First-principles data

3C-SiC (F-43m), uniaxial strain ∥ [110]: +1.5%
functional: DFT-r2SCAN
remark: doubtful: the result may have an error that comes from the set-up or the analysis
mean electron effective mass: 0.30 electron masses
lab value: unstrained SiC (zincblende, F-43m): electron mass = 0.31 m_e

yttrium scandium indium nitride YSc2In2N5 (R3m)
functional: DFT-r2SCAN
mean electron effective mass: 0.58 electron masses

BaLiB3S6 (Cc), ε_biax = +2% in the (001) plane
functional: DFT-PBE
remark: doubtful
mean electron effective mass: 1.60 electron masses

Al3PAs2 (I-4m2)
functional: DFT-PBE
remark: doubtful
mean electron effective mass: 0.33 electron masses

calcium bismuth niobium oxide Ca2BiNbO6 (Amm2)
functional: DFT-PBEsol
remark: doubtful
mean electron effective mass: 0.93 electron masses

ordered Mg0.5Zn0.5Sc2O4 (F-43m), ε = +2.4% along [001], all other strain components zero
functional: rev-vdW-DF2
mean electron effective mass: 0.53 electron masses

ordered PbZr0.5Ti0.5O3 (Amm2), ε = +2% along [010], all other strain components zero
functional: DFT (LDA)
mean electron effective mass: 0.31 electron masses

Sn2ZrSSe5 (P3m1)
functional: PBE+D3(BJ)
mean electron effective mass: 0.45 electron masses

ordered Pb2Hf0.5Zr0.5SnO6 (Amm2), ε_biax = +1% in the (100) plane
functional: DFT-PBEsol
remark: doubtful
mean electron effective mass: 0.35 electron masses

ordered Ba0.5Ca0.5TiO3 (Fm-3m), ε_biax = -1.5% in the (111) plane
functional: r²SCAN+SOC
remark: doubtful: the result may have an error that comes from the set-up or the analysis
mean electron effective mass: 0.60 electron masses

ZrP2S6 (Fdd2), -1.2% biaxial strain in the (100) plane
functional: DFT-PBEsol
remark: doubtful
mean electron effective mass: 1.94 electron masses

Cs2Ba2Cl3Br3 (Pmm2), on the lattice of Cs2Pb2Cl3Br3
functional: optB88-vdW
mean electron effective mass: 0.40 electron masses

calcium aluminum hafnium oxide CaAl2HfO6 (R32)
functional: DFT-r2SCAN
mean electron effective mass: 0.82 electron masses

zinc aluminum sulfide ZnAl2S4 (Fd-3m), uniaxial strain ∥ [110]: +0.8%
functional: DFT-PBE
mean electron effective mass: 0.36 electron masses

TaO2Cl (P4/mmm)
functional: revPBE
remark: doubtful
mean electron effective mass: 0.43 electron masses

ordered Mg0.4Zn0.6O (Imm2), ε_biax = +0.5% in the (001) plane
functional: DFT (LDA)
mean electron effective mass: 0.25 electron masses